DFT results

N2OTi6(10-10) surface (space group P-31m), slab thickness = 13.4 Å by DFT (PBEsol) => D(E) averaged from about 0.2 eV below to about 0.2 eV above EF 0.790 states/eV per atom
Mg3Rh2Y3Zn(10-10) surface (space group P-62m), slab thickness = 6.4 Å by WC (remark: doubtful) => D(E) averaged from about 0.2 eV below to about 0.2 eV above EF 0.738 states/eV per atom